DFT results

compound  symmetry  case  method  result
GeSbTe3  R3m  +3% biaxial strain in the (0001) plane  rev-vdW-DF2  density of states within about 0.2 eV of the Fermi energy 0.725 states/eV per atom; mean biaxial stress (tension positive) 0.919 GPa
V5Tl  Cmmm, orthorhombic  -  HISS+SOC  density of states within about 0.2 eV of the Fermi energy 0.453 states/eV per atom
MoWPt4  C2/m, monoclinic  +1.6% biaxial strain in the (100) plane  MGGAC  density of states within about 0.2 eV of the Fermi energy 0.565 states/eV per atom
HfTa2C  Cmmm, orthorhombic  -  LDA  density of states within about 0.2 eV of the Fermi energy 0.503 states/eV per atom; mean magnitude of the group velocity on the Fermi surface 3.871 10⁵ m/s
Cr2Rh3  I4/mmm, tetragonal  +2.25% shear strain between [110] and [001]  LDA  density of states within about 0.2 eV of the Fermi energy 1.014 states/eV per atom
CsBe4Sb3  P4/mmm  -  r2SCAN  density of states within about 0.2 eV of the Fermi energy 0.043 states/eV per atom; Hill shear modulus 21.63 GPa; E_VRH 54.34 GPa; single-crystal elastic constant C11 92.23 GPa; single-crystal elastic constant C12 10.48 GPa; single-crystal elastic constant C13 20.00 GPa
EuPd5  F-43m, cubic  -  mBEEF  density of states within about 0.2 eV of the Fermi energy 1.513 states/eV per atom; DOS spin polarization near EF 54.93 %; largest single-site spin moment (m_max) 6.541 μ_B
Zr2Nb2Si3  C2/m, monoclinic  -  LDA  density of states within about 0.2 eV of the Fermi energy 0.454 states/eV per atom
CuPtNiGa  P4/nmm, tetragonal  on the lattice of PtAuNiGa  mBEEF  density of states within about 0.2 eV of the Fermi energy 0.461 states/eV per atom
Pt5Li  P4/mmm, tetragonal  -  OFR2  density of states within about 0.2 eV of the Fermi energy 1.340 states/eV per atom
IrPt2PdSi4  Pm, monoclinic  -2.4% uniaxial strain along [001], other dimensions held  LDA  density of states within about 0.2 eV of the Fermi energy 0.228 states/eV per atom
LaIr2Zn2  I4/mmm, tetragonal  -  WC  density of states within about 0.2 eV of the Fermi energy 0.535 states/eV per atom
Sn3Zn2Te5  R-3m, rhombohedral  at 6 GPa  r2SCAN+rVV10  density of states within about 0.2 eV of the Fermi energy 0.186 states/eV per atom
La5Ag4Si  P4/mmm, tetragonal  -  PBEsol  density of states within about 0.2 eV of the Fermi energy 1.003 states/eV per atom
Mg3Au4Al  I4/mmm, tetragonal  -  BLYP  density of states within about 0.2 eV of the Fermi energy 0.241 states/eV per atom
Sn2GeSi  R-3m, rhombohedral  -1.2% biaxial strain in the (11-20) plane  PBEsol  density of states within about 0.2 eV of the Fermi energy 0.153 states/eV per atom; mean biaxial stress (tension positive) -1.138 GPa
Cr4Zn2CAs  P-3m1, trigonal  -  BLYP  density of states within about 0.2 eV of the Fermi energy 1.020 states/eV per atom; DOS spin polarization near EF 0.32 %; largest single-site spin moment (m_max) 0.071 μ_B
Ru5InAl4  P4/mmm, tetragonal  -  r2SCAN  density of states within about 0.2 eV of the Fermi energy 0.830 states/eV per atom
AlRu2MoN4  P3m1, trigonal  -  v2-sregTM  density of states within about 0.2 eV of the Fermi energy 0.447 states/eV per atom
Mg2IrO4  P2/m, monoclinic  -  PBEsol  density of states within about 0.2 eV of the Fermi energy 0.585 states/eV per atom; DOS spin polarization near EF -8.67 %; largest single-site spin moment (m_max) 0.110 μ_B
Au3Cu2  P-3m1, trigonal  +3.6% uniaxial strain along [11-20], other dimensions held  r2SCAN  density of states within about 0.2 eV of the Fermi energy 0.315 states/eV per atom; stress along the uniaxial loading direction (positive for tension) 5.381 GPa
ZrCu2Pb  P63/mmc  -  OFR2  density of states within about 0.2 eV of the Fermi energy 0.262 states/eV per atom
Mg4PdAu2  R-3m, rhombohedral  -  LDA  density of states within about 0.2 eV of the Fermi energy 0.322 states/eV per atom
NbWMoSe6  P3m1, trigonal  on the lattice of NbWMoS6  HSEsol+SOC  density of states within about 0.2 eV of the Fermi energy 0.232 states/eV per atom
CoNiPt2  P-6m2, hexagonal  -  TM  density of states within about 0.2 eV of the Fermi energy 1.157 states/eV per atom; DOS spin polarization near EF -67.92 %; largest single-site spin moment (m_max) 2.005 μ_B
WAsBi  I4/mmm  -  HSE06  density of states within about 0.2 eV of the Fermi energy 0.539 states/eV per atom
BaSrAgCuO4  Pmmm, orthorhombic  -  PBEsol  density of states within about 0.2 eV of the Fermi energy 0.175 states/eV per atom
WNi5Al4  P4/mmm, tetragonal  -3% biaxial strain in the (001) plane  PBEsol  density of states within about 0.2 eV of the Fermi energy 0.579 states/eV per atom; mean biaxial stress (tension positive) -4.988 GPa
CuNi2Se4  C2/m  -  r2SCAN  density of states within about 0.2 eV of the Fermi energy 0.584 states/eV per atom
Mo4Co3Ni3  P3m1, trigonal  -  PBEsol  density of states within about 0.2 eV of the Fermi energy 1.088 states/eV per atom; DOS spin polarization near EF -32.65 %; largest single-site spin moment (m_max) 1.718 μ_B
Ca6Mg2CN  P4/mmm, tetragonal  -  optPBE-vdW  density of states within about 0.2 eV of the Fermi energy 0.917 states/eV per atom
Ba2RuPbS6  P4/mmm, tetragonal  -  PBEsol  density of states within about 0.2 eV of the Fermi energy 0.579 states/eV per atom; DOS spin polarization near EF -40.51 %; largest single-site spin moment (m_max) 1.708 μ_B